Simulation summary

1. SnGeC4 [P3m1]: r²SCAN density 5.959 g/cm3, mean nearest-neighbour distance 1.823 angstrom, lattice parameter a 2.723 angstrom, lattice parameter c 20.77 angstrom, mean distance between the carbon site and the 4 closest atoms 1.817 angstrom
2. Pb2HfZrO6 [Fm-3m]: r²SCAN density 9.090 g/cm3, mean nearest-neighbour distance 2.240 angstrom, lattice parameter a 8.292 angstrom, mean distance between the zirconium site and the 6 closest atoms 2.080 angstrom
3. NiLaO₃ [Pm-3m]: r²SCAN density 7.399 g/cm3, mean nearest-neighbour distance 2.060 angstrom, lattice parameter a 3.806 angstrom, minimum distance from Ni to any other atom 1.903 angstrom; vs experiment: NiLaO3 (rhombohedral, R-3c): density 7.219 g/cm³
4. Mn₂TaB [Cmcm]: r²SCAN density 11.53 g/cm3, mean nearest-neighbour distance 2.177 angstrom, lattice parameter a 2.955 angstrom, cell length b 8.827 angstrom, lattice parameter c 6.661 angstrom, average Mn-site bond length (first coordination sphere) 2.135 angstrom
5. Cd₃S₂Se [R3m]: r²SCAN density 5.014 g/cm3, mean nearest-neighbour distance 2.563 angstrom, lattice parameter a 4.219 angstrom, lattice parameter c 30.96 angstrom, mean distance between the cadmium site and the 4 closest atoms 2.583 angstrom
6. C₄H₆N₂Se₂Ge [Pmmn]: HSE06+D3 density 2.289 g/cm3, mean nearest-neighbour distance 1.249 angstrom, lattice parameter a 7.869 angstrom, cell length b 10.38 angstrom, lattice parameter c 5.554 angstrom, average Se-site bond length (first coordination sphere) 1.733 angstrom
7. ZrCaK₂Se₄ [P2/m]: HSE density 3.877 g/cm3, mean nearest-neighbour distance 2.883 angstrom, lattice parameter a 7.228 angstrom, cell length b 4.099 angstrom, lattice parameter c 7.940 angstrom, conventional unit cell angle β 106.9 °
8. Ga₂Cu₅ZnCa₄ [Amm2]: r²SCAN density 5.268 g/cm3, mean nearest-neighbour distance 2.773 angstrom, lattice parameter a 8.546 angstrom, cell length b 5.414 angstrom, lattice parameter c 9.305 angstrom, mean distance between the gallium site and the 6 closest atoms 2.641 angstrom